Calculated properties

amorphous SiO2 surface with an OH density of 4.1 nm⁻², reaction O-H* + HfCp(OMe)3 → O-Hf(OMe)3* + CpH (HfCp(OMe)3 = (cyclopentadienyl)trimethoxohafnium), 1.45 nm² supercell, gas pressure 10 Pa by transition-state theory on optB88-vdW//r2SCAN+rVV10 (remark: r2SCAN+rVV10 missed its lab check on sticking probabilities; one patch of a glass that a learned potential made; the adsorbed and transition states count from slightly different forms of the surface; the reference surface relaxed to a lower form; the slab has a lower form; with estimated vibrations) => log10 of the site-normalised net rate (s⁻¹) at 150 °C, parallel reactions not considered -1.8, log10 of the site-normalised net rate (s⁻¹) at 250 °C, parallel reactions not considered -1.9, log10 of the site-normalised net rate (s⁻¹) at 350 °C, parallel reactions not considered -2.5, log10 of the site-normalised net rate (s⁻¹) at 450 °C, parallel reactions not considered -2.9